Computed values

## TaNbW2 (Imm2)
DFT (PBEsol) results
N(E) within ~0.2 eV of E_F: 0.634 states/eV per atom
⟨v_F⟩: 6.186 10⁵ m/s
VRH shear modulus G: 93.10 GPa
VRH-averaged elastic modulus E: 248.9 GPa
intraband plasma frequency ω_p (isotropic average): 7.134 eV
orientation-averaged ρλ product: 7.557 10⁻¹⁶ Ω m²